compound & theory & result \\
\hline
Ta2Ni(110) [I4/mcm] on top of ThS2(001) [Pnma] & r2SCAN+rVV10 & minimum interfacial distance 2.43 Å; interfacial dipole 0.295 eV \\
HoHg(100) [Pm-3m] on top of BaCu2O2(001) [I4_1/amd] & r2SCAN+rVV10 & minimum interfacial distance 2.07 Å; interfacial dipole 0.749 eV \\
PtSi(100) [Pnma] on top of BeS(111)B [F-43m] & r2SCAN+rVV10 & minimum interfacial distance 2.26 Å; interfacial dipole 0.476 eV \\
LaPd3(110) [Pm-3m] on top of InGaP2(100) [P-4m2] [zincblende (110)] & r2SCAN+rVV10 & minimum interfacial distance 2.32 Å; interfacial dipole -0.353 eV \\
Ir(110) [Fm-3m] on top of B6P(01-12) [R-3m] & r2SCAN+rVV10 & minimum interfacial distance 2.00 Å; interfacial dipole 0.269 eV \\
Pna21 LiB3O5(100) on P3221 SiO2(10-10) & r2SCAN+rVV10 & minimum interfacial distance 1.35 Å \\
Cu(100) [Fm-3m] on top of SiSe2(110) [Ibam] & r2SCAN+rVV10 & minimum interfacial distance 2.35 Å; interfacial dipole 0.684 eV \\
ZrSi2(010) [Cmcm] on top of V2O5(001) [P2_1/m] & r2SCAN+rVV10 & minimum interfacial distance 1.72 Å; interfacial dipole -3.76 eV \\
Cs2O(10-14) [R-3m] on top of Si(100) [Fd-3m], lattice match 2 & r2SCAN+rVV10 & minimum interfacial distance 1.57 Å; interfacial dipole -2.66 eV \\
Cu2GeTe3(010) [Imm2] on top of Ba4Ta2O9(10-10) [P6_3/m] & r2SCAN+rVV10 & minimum interfacial distance 1.94 Å; interfacial dipole 1.77 eV \\
Ti8C5(01-12) [R-3m] on top of SrTiO3(100) [Pm-3m] & r2SCAN+rVV10 & minimum interfacial distance 1.98 Å; interfacial dipole -0.124 eV \\
Pt(111) [Fm-3m] on top of Ca3VN3(010) [Cmcm] & r2SCAN+rVV10 & minimum interfacial distance 2.10 Å; interfacial dipole 3.47 eV \\
CrSb(10-10) [P6_3/mmc] on top of LiF(100) [Fm-3m] & r2SCAN+rVV10 & minimum interfacial distance 3.13 Å; interfacial dipole 0.465 eV \\
CaMgC2O6(10-11) [R-3] on top of SiO2(10-10) [P3_221] & r2SCAN+rVV10 & minimum interfacial distance 1.65 Å \\
BaAl2O4(10-10) [P6_322] on top of SiO2(101) [I-42d] & r2SCAN+rVV10 & minimum interfacial distance 1.61 Å \\
ZrGe(001) [Pnma] on top of MoTe2(0001) [P6_3/mmc] & r2SCAN+rVV10 & minimum interfacial distance 3.02 Å; interfacial dipole -0.299 eV \\
P4/nmm TaMoN(001) on Fdd2 TiP2S6(110) & r2SCAN+rVV10 & minimum interfacial distance 2.57 Å; interfacial dipole -2.53 eV \\
Fd-3m PrPt2(100) on I-42m Ag2ZnSnS4(001) & r2SCAN+rVV10 & minimum interfacial distance 2.75 Å; interfacial dipole -1.64 eV \\
Fm-3m Au(110) on R-3m Ge4As2Te7(0001) & r2SCAN+rVV10 & minimum interfacial distance 2.68 Å; interfacial dipole 0.729 eV \\
I-4 Ni3P(110) on I4/mmm Sr4P2O(110) & r2SCAN+rVV10 & minimum interfacial distance 2.21 Å; interfacial dipole 2.96 eV \\
WN(10-12) [P-6m2] on top of CdZnTe2(001) [P-4m2] [zincblende (100)], lattice match 3 & r2SCAN+rVV10 & minimum interfacial distance 2.56 Å; interfacial dipole 0.261 eV \\
NiSb(10-10) [P6_3/mmc] on top of HfO2(001) [P4_2/nmc] & r2SCAN+rVV10 & minimum interfacial distance 2.74 Å; interfacial dipole -0.543 eV \\
TaMoN(001) [P4/nmm] on top of CdSe(100) [F-43m] & r2SCAN+rVV10 & minimum interfacial distance 2.43 Å; interfacial dipole -1.06 eV \\
Pm-3m Ni3Si(100) on I41/a SrZnF4(001) & r2SCAN+rVV10 & minimum interfacial distance 2.07 Å; interfacial dipole 1.20 eV \\